Computed values

At the RPBE at r²SCAN's lattice level, a complex of H at an interstitial site and a vacancy on the Ga sublattice (H(i)–V(Ga)) in CuAu-I ordered In0.5Ga0.5As in P-4m2 (alternating In and Ga (001) layers (actual alloy largely disordered), q = -2, point group Cs) shows a bond length H-As (at the defect, 64-site cell, one k-point) of 1.525 Å.

According to RPBE at r²SCAN's lattice, B on Ga's site next to interstitial H in zinc-blende GaAs in F-43m (charge +1, Cs symmetry) (remark: the structure may be metastable in r2SCAN) has a bond length H-As (at the defect, 64-site cell, one k-point) of 1.552 Å and a mean distance from B to 4 As neighbours (for the defect's B, 64-site cell, one k-point) of 2.145 Å.